Computed values

aqueous conversion of [CuBr(H2O)3] (distorted tetrahedral, singlet) to [CuBr(H2O)2] (T-shaped, singlet), water gained or lost referenced to the liquid by PBE0-D3(BJ)/SMD//B3LYP-D4 with no outer waters (remark: not checked against measurements) => standard Gibbs free energy change at 25 °C -12.5 kJ mol⁻¹
aqueous conversion of [Co(C6H5O2)(H2O)4]⁺ (octahedral, quartet, ligand bound by 1 phenolic O and 1 phenolic OH, protonated at coordinated phenolic O) to [Co(C6H5O2)(H2O)5]⁺ (octahedral, quartet, ligand bound by 1 phenolic O, protonated at phenolic O), balanced by liquid water; ligand, in any protonation state: catecholate by PBE0-D3(BJ)/SMD//B3LYP-D4 with no outer waters (remark: not checked against measurements) => standard Gibbs free energy change at 25 °C 3.8 kJ mol⁻¹
aqueous conversion of [Sc(C3H2O4)(H2O)4]⁺ (octahedral, singlet, ligand bound by 2 carboxyl O) to [Sc(C3H2O4)(H2O)5]⁺ (capped trigonal prismatic, singlet, ligand bound by 2 carboxyl O), balanced by liquid water; ligand, in any protonation state: malonate by PBE0-D3(BJ)/SMD//B3LYP-D4 with no outer waters (remark: not checked against measurements) => standard Gibbs free energy change at 25 °C 12.0 kJ mol⁻¹
aqueous conversion of [MoO3(C2O4)]²⁻ (distorted trigonal bipyramidal, singlet, ligand bound by 2 carboxyl O) to [MoO3(C2O4)(H2O)]²⁻ (octahedral, singlet, ligand bound by 2 carboxyl O), balanced by liquid water; ligand, in any protonation state: oxalate by LC-ωPBE-D3(BJ)/SMD//B3LYP-D4 with no outer waters (remark: not checked against measurements) => standard Gibbs free energy change at 25 °C 11.2 kJ mol⁻¹
aqueous conversion of [Si(C2H3NO2)(OH)3]⁻ (trigonal bipyramidal, singlet, ligand bound by 1 O on N and 1 carbonyl O) to [Si(C2H4NO2)(OH)4]⁻ (trigonal bipyramidal, singlet, ligand bound by 1 O on N, protonated at amide N), balanced by liquid water; ligand, in any protonation state: acetohydroxamate by ωB97M-V/SMD//B3LYP-D4 with no outer waters (remark: not checked against measurements) => standard Gibbs free energy change at 25 °C 21.8 kJ mol⁻¹
the aqueous conversion of [SbF3(H2O)2] (square pyramidal, singlet) to [SbF3(H2O)] (seesaw, singlet), balanced by liquid water by ωB97M-V/SMD//B3LYP-D4 with 12 explicit outer waters and a learned potential's vibrations (remark: not checked against measurements; unsure by about 10 kJ/mol) => standard Gibbs free energy change at 25 °C 8.0 kJ mol⁻¹
aqueous conversion of [Ga(OH)3(H2O)2] (trigonal bipyramidal, singlet) to [Ga(OH)3(H2O)] (tetrahedral, singlet), water gained or lost referenced to the liquid by ωB97M-V/SMD//B3LYP-D4 with no outer waters (remark: not checked against measurements) => standard Gibbs free energy change at 25 °C -7.8 kJ mol⁻¹
aqueous conversion of [Cu(SO4)2(H2O)4]²⁻ (octahedral, doublet, ligand bound by 2 sulfuryl O) to [Cu(SO4)2(H2O)2]²⁻ (square pyramidal, doublet, ligand bound by 3 sulfuryl O), balanced by liquid water; ligand, in any protonation state: sulfate by ωB97M-V/SMD//B3LYP-D4 with no outer waters (remark: not checked against measurements) => standard Gibbs free energy change at 25 °C -7.3 kJ mol⁻¹
aqueous conversion of [Ca(C6H5O7)(H2O)5]⁻ (dodecahedral, singlet, ligand bound by 1 alcohol OH and 2 carboxyl O, protonated at coordinated alcohol O) to [Ca(C6H5O7)(H2O)4]⁻ (capped octahedral, singlet, ligand bound by 1 alcohol OH and 2 carboxyl O, protonated at coordinated alcohol O), balanced by liquid water; ligand, in any protonation state: citrate by PBE0-D3(BJ)/SMD//B3LYP-D4 with no outer waters (remark: not checked against measurements) => standard Gibbs free energy change at 25 °C -5.2 kJ mol⁻¹
aqueous conversion of [Hf(HPO4)(OH)4(H2O)]²⁻ (octahedral, singlet, ligand bound by 1 phosphoryl O, protonated at phosphoryl O) to [Hf(HPO4)(OH)4]²⁻ (octahedral, singlet, ligand bound by 2 phosphoryl O, protonated at phosphoryl O), balanced by liquid water; ligand, in any protonation state: phosphate by r2SCAN-D4/SMD//B3LYP-D4 with no outer waters (remark: not checked against measurements) => standard Gibbs free energy change at 25 °C 10.7 kJ mol⁻¹
aqueous conversion of [MoF(OH)4(H2O)]⁻ (distorted octahedral, triplet) to [MoOF(OH)2(H2O)]⁻ (trigonal bipyramidal, singlet), water gained or lost referenced to the liquid by LC-ωPBE-D3(BJ)/SMD//B3LYP-D4 with no outer waters (remark: not checked against measurements) => standard Gibbs free energy change at 25 °C 38.3 kJ mol⁻¹
aqueous conversion of [Cu(C3H10N2)(H2O)]⁺ (trigonal planar, singlet, ligand bound by 2 amine N) to [Cu(C3H10N2)(H2O)2]⁺ (tetrahedral, singlet, ligand bound by 2 amine N), balanced by liquid water; ligand, in any protonation state: 1,3-diaminopropane by ωB97M-V/SMD//B3LYP-D4 with 12 explicit outer waters and a learned potential's vibrations (remark: not checked against measurements; unsure by about 10 kJ/mol) => standard Gibbs free energy change at 25 °C 9.0 kJ mol⁻¹
aqueous conversion of [VO(C3H2O4)(OH)(H2O)2] (distorted octahedral, singlet, ligand bound by 2 carboxyl O) to [VO2(C3H3O4)(H2O)2] (trigonal bipyramidal, singlet, ligand bound by 1 carboxyl O, protonated at carboxyl O), balanced by liquid water; ligand, in any protonation state: malonate by ωB97M-V/SMD//B3LYP-D4 with no outer waters (remark: not checked against measurements) => standard Gibbs free energy change at 25 °C 4.2 kJ mol⁻¹
aqueous conversion of [Cd(C6H5O7)(H2O)5]⁻ (capped trigonal prismatic, singlet, ligand bound by 1 alcohol OH and 1 carboxyl O, protonated at coordinated alcohol O) to [Cd(C6H5O7)(H2O)4]⁻ (capped octahedral, singlet, ligand bound by 1 alcohol OH and 2 carboxyl O, protonated at coordinated alcohol O), balanced by liquid water; ligand, in any protonation state: citrate by ωB97M-V/SMD//B3LYP-D4 with no outer waters (remark: not checked against measurements) => standard Gibbs free energy change at 25 °C -1.2 kJ mol⁻¹
aqueous conversion of [CeF4(OH)(H2O)]²⁻ (octahedral, doublet) to [CeF4(OH)]²⁻ (trigonal bipyramidal, doublet), water gained or lost referenced to the liquid by r2SCAN-D4/SMD//B3LYP-D4 with no outer waters (remark: not checked against measurements; Ce's f orbital was held fixed, which can move it by several kJ/mol) => standard Gibbs free energy change at 25 °C 0.0 kJ mol⁻¹
aqueous conversion of [NbOF(OH)4]²⁻ (octahedral, singlet) to [NbO2F(OH)2]²⁻ (trigonal bipyramidal, singlet), water gained or lost referenced to the liquid by r2SCAN-D4/SMD//B3LYP-D4 with no outer waters (remark: not checked against measurements) => standard Gibbs free energy change at 25 °C 5.8 kJ mol⁻¹
aqueous conversion of [Ta(H2P2O7)(OH)3(H2O)] (distorted octahedral, singlet, ligand bound by 2 phosphoryl O, protonated at phosphoryl O ×2) to [Ta(H3P2O7)(OH)4(H2O)] (octahedral, singlet, ligand bound by 1 phosphoryl O, protonated at phosphoryl O ×3), balanced by liquid water; ligand, in any protonation state: pyrophosphate by ωB97M-V/SMD//B3LYP-D4 with no outer waters (remark: not checked against measurements) => standard Gibbs free energy change at 25 °C 27.1 kJ mol⁻¹
aqueous conversion of [Sn(C5H7O2)(H2O)2]⁺ (distorted seesaw, singlet, ligand bound by 2 carbonyl O) to [Sn(C5H7O2)(H2O)]⁺ (trigonal pyramidal, singlet, ligand bound by 2 carbonyl O), balanced by liquid water; ligand, in any protonation state: acetylacetonate by LC-ωPBE-D3(BJ)/SMD//B3LYP-D4 with no outer waters (remark: not checked against measurements) => standard Gibbs free energy change at 25 °C 2.1 kJ mol⁻¹
the aqueous conversion of [Ti(C3H4O3)(OH)2(H2O)2] (distorted octahedral, singlet, ligand bound by 1 alcohol O and 1 carboxyl O) to [Ti(C3H4O3)(OH)2(H2O)] (trigonal bipyramidal, singlet, ligand bound by 1 alcohol O and 1 carboxyl O), balanced by liquid water; ligand, in any protonation state: L-lactate by LC-ωPBE-D3(BJ)/SMD//B3LYP-D4 with no outer waters (remark: not checked against measurements) => standard Gibbs free energy change at 25 °C 2.5 kJ mol⁻¹
the aqueous conversion of [Ru(C4H5O6)(H2O)4]²⁺ (octahedral, doublet, ligand bound by 1 alcohol O and 1 carboxyl O, protonated at alcohol O and carboxyl O ×2) to [Ru(C4H5O6)(H2O)4]²⁺ (octahedral, doublet, ligand bound by 1 alcohol OH and 1 carboxyl O, protonated at alcohol O, carboxyl O and coordinated alcohol O), ligand, in any protonation state: L-tartrate by PBE0-D3(BJ)/SMD//B3LYP-D4 with no outer waters (remark: not checked against measurements) => standard Gibbs free energy change at 25 °C 6.4 kJ mol⁻¹
the aqueous conversion of [Ni(C6H5O7)(H2O)3]⁻ (octahedral, triplet, ligand bound by 1 alcohol OH and 2 carboxyl O, protonated at coordinated alcohol O) to [Ni(C6H5O7)(H2O)4]⁻ (octahedral, triplet, ligand bound by 1 alcohol OH and 1 carboxyl O, protonated at coordinated alcohol O), balanced by liquid water; ligand, in any protonation state: citrate by r2SCAN-D4/SMD//B3LYP-D4 with no outer waters (remark: not checked against measurements) => standard Gibbs free energy change at 25 °C 29.8 kJ mol⁻¹
aqueous conversion of [Cu(C2H7NO)(H2O)]⁺ (linear, singlet, ligand bound by 1 amine N, protonated at alcohol O) to [Cu(C2H7NO)(H2O)]⁺ (T-shaped, singlet, ligand bound by 1 alcohol OH and 1 amine N, protonated at coordinated alcohol O), ligand, in any protonation state: ethanolamine by ωB97M-V/SMD//B3LYP-D4 with 12 explicit outer waters and a learned potential's vibrations (remark: not checked against measurements; unsure by about 10 kJ/mol) => standard Gibbs free energy change at 25 °C 10.0 kJ mol⁻¹
aqueous conversion of [Zn(C2H3N4)(H2O)5]⁺ (octahedral, singlet, ligand bound by 1 ring N) to [Zn(C2H4N4)(OH)(H2O)2]⁺ (tetrahedral, singlet, ligand bound by 1 ring N, protonated at ring N), balanced by liquid water; ligand, in any protonation state: 3-amino-1,2,4-triazole by r2SCAN-D4/SMD//B3LYP-D4 with no outer waters (remark: not checked against measurements) => standard Gibbs free energy change at 25 °C -6.9 kJ mol⁻¹
aqueous conversion of [Bi(OH)2(H2O)4]⁺ (roughly octahedral, singlet) to [Bi(OH)2(H2O)2]⁺ (seesaw, singlet), water gained or lost referenced to the liquid by r2SCAN-D4/SMD//B3LYP-D4 with no outer waters (remark: not checked against measurements) => standard Gibbs free energy change at 25 °C -12.7 kJ mol⁻¹